Simulation summary

Task: estimate the r²SCAN+rVV10 + harmonic transition-state theory on rescaled rev-vdW-DF2 geometries and vibrations result for O out-diffusion at the Al/Sc-terminated Al3Sc(111) surface (absorbed O (up to 2.15 Å deep) to adsorbed, each in its lowest-energy site, 1.1 atoms/nm²) (remark: not checked against measurements).
Answer: log₁₀ k (T = 200 °C, k in s⁻¹) 8.6, log₁₀ k (T = 300 °C, k in s⁻¹) 9.4 and log₁₀ k (T = 400 °C, k in s⁻¹) 9.9

Task: estimate the PBEsol ΔSCF on r²SCAN+rVV10 geometries result for a C atom (in C8H8O2Ru; bonded to H, 2 C and Ru; one of 4 alike) of the adsorbed product of the step Ru(chd)(CO)3 → Ru(chd)(CO)2* + CO (chd = 1,3-cyclohexadiene) on monoclinic HfO2(-111) hydroxylated to 2.3 bridged and 2.3 terminal OH groups/nm² (surface concentration Γ = 0.76 nm⁻²) (remark: its lab check passed, but had no case like this; the product may have lower forms).
Answer: C 1s XPS peak position on a binding-energy scale zeroed at the adsorbate-free surface's vacuum level and calibrated with one measured line 289.44 eV

Q: What does HSE06-D3(BJ)//r²SCAN+rVV10 give for the ligand transfer F* + BCl3 → Cl* + BFCl2, which hands Cl to a top Sn atom (originally bonded to 5 O and 1 F) on fluorinated (110)-oriented rutile SnO2 with a surface fluorine concentration of 9.3 atoms nm⁻² (1.29 nm² surface cell) (remark: r2SCAN+rVV10 missed its lab check on barriers; its electronic state is in doubt; sensitive to the slab's thickness)?
A: The activation barrier relative to the adsorbed state is 0.65 eV, the energy of the transition state relative to the isolated reactants is 0.21 eV, the reverse barrier from the adsorbed products is 1.45 eV and the highest overall barrier between any state and a later state, with the desorption step counted is 0.65 eV.

Q: What does r²SCAN on r²SCAN+rVV10 geometries give for intact adsorbed MgCp2 on bare (111)-oriented copper surface (surface concentration Γ = 1.14 nm⁻²) (remark: partly dissociated, with a bond stretched by over 18%; at best metastable, as a reacted form is lower)?
A: The adsorbate-modified work function is 4.15 eV.

Q: What does DFT-HSE06 give for the O site occupied by F in a stack of amorphous Al2O3 between two W(110) contacts with an extra 6.2 O per nm² (N = 8.8×10¹³ cm⁻², 1.8 Å from the electrode's outermost plane at interface 1, site with 1 Al and 3 W bonds) (remark: one site in one model; the defect moves or rebonds away from this site; unstable Bader basins)?
A: The Bader electrons gained by the electrode from the defect is 0.46 and the Q_Bader(F) is -0.87 e.

Task: estimate the r²SCAN-D4//ωB97X-D3(BJ) result for gas-phase abstraction from MoOCl4 by SiH3 to form MoOCl3 and SiH3Cl (remark: the same calculation in ωB97M-V missed its lab check on transition metals' reaction enthalpies).
Answer: heat of reaction ΔH at 298 K -211.9 kJ/mol

Task: estimate the HSE06 on r²SCAN geometries result for an O atom (bonded to 1 In and 3 Zn; 3.70 Å from the defect) at interstitial H (charge +1; as a hydroxyl; nearest metals Zn at 2.5 Å, Zn at 2.5 Å, Zn at 2.6 Å, Zn at 2.7 Å and Ga at 3.2 Å) in amorphous 1:1:4 indium-gallium-zinc oxide (remark: such values missed their lab check; a learned potential made the glass).
Answer: ¹⁷O QCC (C_Q) 1.67 MHz

Q: What does HSE06 on r²SCAN+rVV10 geometries give for a 5-layer stack of BN in Ab Bc Ca Bc Cb stacking (sites labeled bottom to top, uppercase for anions and lowercase for cations) (remark: not checked against measurements)?
A: The difference in mean electrostatic potential at the atomic sites (layer 2 minus layer 1, counted from the bottom) is 133.5 mV, the difference in mean electrostatic potential at the atomic sites (layer 3 minus layer 2, counted from the bottom) is 114.9 mV, the difference in mean electrostatic potential at the atomic sites (layer 4 minus layer 3, counted from the bottom) is -112.7 mV and the difference in mean electrostatic potential at the atomic sites (layer 5 minus layer 4, counted from the bottom) is -22.9 mV.

Q: What does HSE06 on r²SCAN geometries give for a Zn atom (bonded to 5 O at 1.93 to 2.25 Å) in InGaZnO4 in the amorphous phase (undefected host, quenched structure no. 3) (remark: such values missed their lab check; a learned potential made the glass)?
A: The C_Q(⁶⁷Zn) is -32.2 MHz.

Task: estimate the RPBE//r²SCAN+rVV10 result for the reaction SnH4(g) → SnH3* + H* (dissociative adsorption; SnH3 goes to the Si adatom and H to the Si rest atom) at an adatom and the nearest rest atom (bare Si and bare Si) on clean Si(111)-(2×2) adatom reconstruction (1.54 nm² surface cell) (remark: r2SCAN+rVV10 missed its lab check on barriers; a barrierless path may exist; a lower path may exist; other bonds change too; the product isn't quite the equation's).
Answer: reverse activation energy 1.02 eV

Task: estimate the r²SCAN+rVV10//rev-vdW-DF2 result for the reaction of adsorbed CH3OH with adsorbed Cl to give adsorbed CH3O and adsorbed HCl on Ir(111) pre-covered with 7.8 Cl atoms per nm² (surface cell area 1.03 nm²) (remark: the same calculation in rev-vdW-DF2 missed its lab check on clean surfaces' barriers; the layer rearranges into a higher form than its reference, and a lower one may exist; the barrier may be too high, as the path starts above the reactants' lowest state; the search may have missed a lower arrangement of the layer).
Answer: E_TS − E_IS, with the reactants adsorbed separately as the initial state 1.48 eV and E_a of the reverse step, with the products adsorbed apart as the reference 0.27 eV

Task: estimate the rev-vdW-DF2 result for Rh(EtCp) adsorbed on Rh(111) precovered with 3.0 I per nm² (surface cell area 1.01 nm²) (remark: this method missed its lab check on clean surfaces).
Answer: E_form (ref. Rh(s), CH4(g), H2(g)) 6.09 eV and change in adsorbate binding energy from the clean surface (positive = weakened, negative = strengthened) 0.13 eV